Simulation summary

At the PET-OMat-S (machine-learned potential) level, MgSiAs2 (space group P3m1) shows a C44 of 20.80 GPa, a ν_VRH of 0.350, an aggregate compressional wave velocity VP of 4.554 km/s, a speed of sound (shear waves, polycrystal) of 2.186 km/s and a Debye temperature from elastic wave velocities of 251.3 K. At the GGA-PBEsol level, Ti2GaAs3 (space group P-6m2) shows an a of 3.566 Å and a lattice parameter c of 9.754 Å. According to r²SCAN, an In substitutional on Sn (In_Sn) (site 2 of 2) in ordered Sn0.2Ge0.2Si0.6 (space group R3m) (substituted fraction x = 1/6) has a density of states within about 0.4 eV of the Fermi energy of 0.078 states/eV per atom. At the GGA-PBE level, Ti2CN (110) (space group P4/mmm) (t_film = 4.2 Å) shows a computed bandgap of 0.00 eV.